DFT results

Formula, Symmetry, System, Functional, Result, expt.
CoSb3, Im-3, -, r2SCAN meta-GGA, net spin moment 0.0 Bohr magnetons per atom, -
high-temperature Ru2Ge3, -, C at an interstitial site, r2SCAN meta-GGA, binding energy for single-C insertion -4.01 eV; ΔV on adding one C atom 10.9 Å^3; difference in total cell magnetic moment (with minus without one interstitial C atom) 0.00 Bohr magnetons, -
Rb2MoS4, Pnma, -, r2SCANh, ΔE_f -1.1 eV/atom, -
LiMnI3 (01-15), R-3, slab: large, the study of adsorption in HSE06+D4 (starting from r2SCAN's structures), CO adsorption energy (HSE06+D4) -0.47 eV, -
Sr4PtO6, R-3c, -, r2SCAN+rVV10, ρ 6.60 g/cm3; decomposition energy (negative if stable) -83 meV atom⁻¹; E_coh 5.37 eV/atom, -
Gd2MnAl4Si2 (001), I4/mmm, -, RPBE, E_ads(H) from RPBE 0.20 eV, -
ScCoGa4, Cmcm, -, r2SCAN meta-GGA, mean E_vac for a set of vacancies 0.64 eV, -
Bi3Te2S, P-3m1, -, r2SCAN+rVV10, G 19 GPa; E-modulus 47 GPa, -
Mg2Mn3O8 (10-10), P63mc, -, r2SCAN+U, ionisation energy 6.6 eV, -
In2AlSb3, I-4m2, (001) surface, r2SCAN meta-GGA, surface energy σ 0.6 J/m², -
Pt2Cd, I41/amd, "(001) surface, sites: 1", "RPA, on RPBE's structures", adsorption energy ΔE_ads of H at the random-phase approximation (RPA) level -0.35 eV, -
InS, P63/mmc, -, HSE06+D3, computed E_g^dir 1.70 eV; computed electronic band gap E_g with SOC included 1.70 eV; ρ 4.80 g/cm3; decomposition energy (negative if stable) 29 meV atom⁻¹, "InS (orthorhombic, Pnnm): density = 5.2 g/cm³ (298 K); InS (β, orthorhombic): smallest direct gap = 2.58 eV; InS (β, orthorhombic, Pnnm): band gap = 2.07 eV (indirect)"
MgZn4Te5, I-4, -, "the study of doping limits (r2SCAN+rVV10, against HSE06's band edges)", p-type doping limit relative to the valence band maximum -0.28 eV; n-type doping limit below the CBM 0.538 eV, -
LiSn2P2, R-3m, -, vdW-DF3-opt2, ΔE_f -0.3 eV/atom, -
PdSO4, C2/c, -, r2SCAN meta-GGA, bulk elastic modulus 26 GPa, -
RaV4O10, P-1, "neutral V vacancy, V-rich", r2SCAN+U, defect formation energy 8.4 eV, -